crystal & symmetry & theory & result \\
\hline
Sr$_{2}$GeSbTe$_{5}$ & Cmc2$_{1}$, No. 36 & r2SCAN+rVV10 & number of 4s electrons per germanium atom in filled states 1.6; band center ε_4s − E$_{F}$ of occupied Ge states -8.86 eV; number of 4p electrons per germanium atom in filled states 2.4; number of 5s electrons per antimony atom in filled states 1.9; band center ε_5s − E$_{F}$ of occupied Sb states -9.35 eV; number of 5p electrons per antimony atom in filled states 2.7 \\
K3LuSi3O9 & Pmn21 & r²SCAN & number of 3p electrons per potassium atom in filled states 6.0; barycentre of the filled part of the K 3p band referenced to the valence band edge E$_{v}$ -11.88 eV; number of 5d electrons per lutetium atom in filled states 1.2; barycentre of the filled part of the Lu 5d band referenced to the valence band edge E$_{v}$ -2.49 eV; number of 4f electrons per lutetium atom in filled states 14; barycentre of the filled part of the Lu 4f band referenced to the valence band edge E$_{v}$ -0.88 eV \\